Calculations on trigonal KAg3S2 [P-3m1] with DFT-HSE06 yield a ΔEf of -0.48 eV atom⁻¹.
With DFT-HSE06, we obtain for rhombohedral NH3F [R-3m] a theoretical bandgap of 8.41 eV.
With DFT-r2SCAN, we obtain for monoclinic ZnWO4 a mh* along the heaviest direction of 3.82 mₑ, an energy separation between the highest and second-highest valence bands at the VBM k-point of 0.34 eV, a closest approach in energy of the next band to the lowest conduction band in the vicinity of the CBM of 0.65 eV, a smallest energy separation to the next band among states near the valence band maximum of 0.04 eV, a larger of the average electron and hole effective masses of 2.17 mₑ and a mean effective mass ratio max(me*, mh*)/min(me*, mh*) of 1.41.
With DFT-PBEsol, we obtain for LiSrBi [P4/nmm] a constant-volume pressure rise per kelvin at 300 K from DFT-PBEsol of 1.84 MPa/K.